r²SCAN gives CsKCdPbO₄ [P2/m] a bulk modulus of 79 GPa. r²SCAN+SOC predicts that KPrS₂ [R3̄m] (remark: doubtful: the cells may be in different spin or electronic states, so their differences needn't come from the stated change) has a density of states N(E) averaged over approximately EF ± 0.4 eV of 0.720 states/eV per atom. HSE predicts that Sn_{Pd} in TiPd₂ [I4/mmm] (substituted fraction x = 1/18) has a density of states N(E) averaged over approximately EF ± 0.4 eV of 0.353 states/eV per atom. HSE predicts that Cs₂LiAgBr₄ [P4mm] has a mean atomic volume of 36 A^3/atom.